2H-MoS2, F dopant on a S site neighboring a N dopant on a S site, 2H polytype, at the measured lattice, charge 0, C3v symmetry, local vibrational mode: the 3rd highest of 3, mostly of atoms other than the defect's N and F, in a phonon gap
functional: RPBE
remark: its lab check passed, but had no case like this
harmonic wavenumber ν̃: 248 cm-1

bare Ru(0001), band of the skeletal bend at C bonded to O, two Ru and W (mixed with the Ru-O stretch of O bonded to C and Ru; one mode per cell) at the reacting site after the step W(CO)5* → W(CO)4* + CO* (earlier: W(CO)6 dissociates at its bond to CO), 1.0 nm² cell
functional: r2SCAN+rVV10
remark: such values missed their lab check in r2SCAN+rVV10; the product may have lower forms
band position (harmonic approximation): 313 cm-1

monoclinic HfO2 in P21/c, Si on Hf's site next to Ti on Hf's site, charge -1, C1 symmetry, local vibrational mode: the 2nd highest of 3, mainly a stretch of O-Si
functional: HSE06 at r2SCAN's lattice
remark: its lab check passed, but had no case like this
harmonic wavenumber ν̃: 890 cm-1

amorphous SiO2 surface with 4.1 OH groups per nm², band of the symmetric C-H stretch of CH2 bonded to C and N (one mode per cell) at the reacting site after the step (O)2Hf(NEtMe)2* + H2O → (O)2Hf(NEtMe)(OH)* + HNEtMe (earlier: Hf(NEtMe)4 binds at O-H and loses NEtMe as HNEtMe, then the grafted group loses NEtMe as HNEtMe to another O-H), 1.5 nm² supercell
functional: r2SCAN+rVV10
remark: such values missed their lab check in r2SCAN+rVV10; one small patch, and a learned potential made the glass; the product may have lower forms
band position (harmonic approximation): 2974 cm-1
anharmonic vibrational frequency in the Morse approximation: 2842 cm-1
harmonic freq. (deuterated, H → D): 2162 cm-1